Formula  Space group  System  Functional  Remark  γ_surf [J m-2]
monoclinic Bi₂In₄S₉  P2₁/m  (100) surface  r²SCAN+rVV10  -  0.49
Ag8Ta3Nb4SbO24  I4/mmm  (101) surface  DFT-r2SCAN  perhaps lowered by a distortion  1.08
triclinic As₁₂Be₈P₄Sn₇Ti  P1  (011̄) surface  DFT-r2SCAN  may be polar  0.91
tetragonal Cu₂Sb₂Sr  P4/nmm  (112) surface  r²SCAN+rVV10  -  0.73
cubic AuFe₇  Im3̄m  (321) surface  DFT-r2SCAN  -  2.20
orthorhombic CdPt₂Sr₂  Immm  (011) surface  DFT-r2SCAN  -  0.74
monoclinic S₆Sb₃Y  P2₁/m  (201̄) surface  r²SCAN+rVV10  -  0.41
monoclinic In₂Se₅  C2/m  (001) surface  r²SCAN+rVV10  perhaps lowered by a distortion  0.19
monoclinic Ga₃ZnZr₃  C2/m  (113) surface  DFT-r2SCAN  -  1.69
monoclinic Br₄₈Sb₁₅Tm  Cm  (111̄) surface  r²SCAN+rVV10  -  0.17
cubic CGeSc₃  Pm3̄m  (210) surface  DFT-r2SCAN  -  1.72
tetragonal Al₂CeZn₂  I4/mmm  (100) surface  DFT-r2SCAN  -  1.35